Computed values

Crystal, Case, Functional, Remark, Magnitude of the difference between its faces' vacuum levels [eV]
a free-standing (100) film of 6 cation layers cut from monoclinic (P21/c) HfO2, with 2 HCl taken up on each face per 27 Å² cell, r2SCAN on r2SCAN+rVV10 geometries, not checked against measurements; sensitive to the arrangement of H, 0.00